La4N2S3 [No. 58] was studied in r2SCAN+rVV10, where its net magnetization equals 0.00 μB per atom.
Within r2SCAN+rVV10, Sn3Sb2 [No. 166] is found to have a net magnetization of 0.00 μB per atom.
Zn2H3(BF4) [Cm] was studied in HSE06+D3, where its net magnetization equals 0.00 μB per atom.
Within HSE06, Na6C2N4ClF [No. 164] is found to have a net magnetization of 0.00 μB per atom.